Compound	Space group	System	Theory	Remark	Result
NaIn2GaI4	P2/m, No. 10	-1.5% uniaxial strain along [001]	TPSSh	-	computed energy band gap 1.9 eV
SrZnSeO5	C2/c, No. 15	-	HSE06	-	cell volume per atom 12 Å³ per atom
LaH2I	R-3m, No. 166	-	HISS	-	computed energy band gap 3.4 eV
Sc2Ni2Te	P-6m2, No. 187	-	HSE06	doubtful: it includes the strain energy of another functional's geometry	formation energy per atom -0.7 eV per atom